LDA run on InScN2 (P2/m) finished: calculated Eg = 1.51 eV